Simulation summary

According to DFT-LDA, Fe6BSiGe (space group P-6, hexagonal) has a net magnetic moment μ of 1.33 Bohr magnetons per atom.
According to GGA-PBEsol, Al4CoAs4Se (space group R3m, rhombohedral) has a net magnetic moment μ of 0.17 Bohr magnetons per atom.